{"formula": "InGaZnO4 (amorphous, low density, 5.53 g/cm³)", "case": "In atom (bonded to 5 O; 3.67 Å from the defect) at an O vacancy (charge 0; the missing O was bonded to 2 In and 1 Ga; nearest metals Ga at 1.2 Å, In at 1.8 Å, In at 2.6 Å, Ga at 3.3 Å and Zn at 3.6 Å)", "xc": "HSE06 on r²SCAN geometries", "remark": "such values missed their lab check, which had only other elements; a learned potential made the glass", "quadrupole coupling C_Q of ¹¹⁵In [MHz]": -285}